Simulation summary

Q: What does r2SCAN give for a (11-20) slab of ReSi3P3 (No. 160)?
A: The specific surface energy is 1.16 J/m^2.

Task: estimate the r2SCAN result for a (41-50) slab of Ta3Au (No. 166).
Answer: specific surface energy 2.49 J/m^2

Task: estimate the r2SCAN+rVV10 result for a (101) slab of Be(NO3)2 (No. 122) (remark: may be polar).
Answer: specific surface energy 0.35 J/m^2

Q: What does r2SCAN give for a (021) slab of molybdic anhydride (No. 9)?
A: The specific surface energy is 0.42 J/m^2.

Q: What does r2SCAN+rVV10 give for a (11-20) slab of B2SeS (No. 160)?
A: The specific surface energy is 1.14 J/m^2.

Task: estimate the r2SCAN+rVV10 result for a (111) slab of ZrOSe (No. 198).
Answer: specific surface energy 0.93 J/m^2

Task: estimate the r2SCAN result for the (101) surface of LaCuOTe (P4/nmm).
Answer: specific surface energy 0.65 J/m^2

Q: What does r2SCAN give for a (001) slab of KLiSiAs2 (No. 70)?
A: The specific surface energy is 0.25 J/m^2.

Task: estimate the r2SCAN result for a (10-14) slab of α-sodium aluminum dioxide.
Answer: specific surface energy 0.88 J/m^2

Q: What does r2SCAN+rVV10 give for a (101) slab of SiTe4O4F20 (No. 82)?
A: The specific surface energy is 0.08 J/m^2.

Q: What does r2SCAN give for a (001) slab of KTl3Cr2V2F12 (No. 115)?
A: The specific surface energy is 0.36 J/m^2.

Task: estimate the r2SCAN result for the (112) surface of Sr4In2N (I41/amd).
Answer: specific surface energy 0.62 J/m^2

Task: estimate the r2SCAN+rVV10 result for a (112) slab of VCrP (No. 62).
Answer: specific surface energy 2.09 J/m^2

Task: estimate the r2SCAN result for a (01-18) slab of tetraaluminium tricarbide (No. 167) (remark: may be polar).
Answer: specific surface energy 1.00 J/m^2

Task: estimate the r2SCAN result for a (0001) slab of Y4Ni17Ru3 (No. 189).
Answer: specific surface energy 2.25 J/m^2

Task: estimate the r2SCAN+rVV10 result for a (0001) slab of SnSbTeSeI (No. 150).
Answer: specific surface energy 0.10 J/m^2

Q: What does r2SCAN give for a (111) slab of Hf3Co4Be7Si (No. 225)?
A: The specific surface energy is 2.48 J/m^2.

Q: What does r2SCAN+rVV10 give for a (010) slab of Rb2Cd2BrCl5 (No. 26) (remark: perhaps lowered by a distortion)?
A: The specific surface energy is 0.31 J/m^2.

Task: estimate the r2SCAN+rVV10 result for a (201) slab of SbC2N2F5 (No. 63).
Answer: specific surface energy 0.14 J/m^2

Task: estimate the r2SCAN result for a (101) slab of trisilver arsenate (No. 121).
Answer: specific surface energy 0.44 J/m^2

Q: What does r2SCAN give for a (0001) slab of OsBeSi (No. 151)?
A: The specific surface energy is 2.37 J/m^2.

Q: What does r2SCAN give for the (140) surface of K2Pt8P (Amm2)?
A: The specific surface energy is 1.21 J/m^2.

Q: What does r2SCAN give for the (20-1) surface of Li2Sn3Br8 (C2/m) (remark: perhaps lowered by a distortion)?
A: The specific surface energy is 0.06 J/m^2.

Q: What does r2SCAN give for the (001) surface of Cu2CdSiTeSe3 (Cm)?
A: The specific surface energy is 0.29 J/m^2.

Task: estimate the r2SCAN result for a (0001) slab of KPa2ZrP4 (No. 166).
Answer: specific surface energy 0.58 J/m^2

Task: estimate the r2SCAN result for a (210) slab of niobium oxide phosphate (No. 33).
Answer: specific surface energy 1.20 J/m^2

Q: What does r2SCAN give for a (10-1) slab of Li6Ca3MgP2N8 (No. 1) (remark: may be polar)?
A: The specific surface energy is 1.07 J/m^2.

Task: estimate the r2SCAN result for a (0001) slab of La3ErO6 (No. 148).
Answer: specific surface energy 1.05 J/m^2

Task: estimate the r2SCAN result for a (331) slab of HfFeSn (No. 216).
Answer: specific surface energy 1.68 J/m^2

Task: estimate the r2SCAN+rVV10 result for a (010) slab of copper indium ditelluride (No. 19).
Answer: specific surface energy 0.36 J/m^2

Task: estimate the r2SCAN result for the (110) surface of NaSrSiTe3 (C2/m).
Answer: specific surface energy 0.31 J/m^2

Q: What does r2SCAN give for a (001) slab of SrPd2As2 (No. 123)?
A: The specific surface energy is 0.67 J/m^2.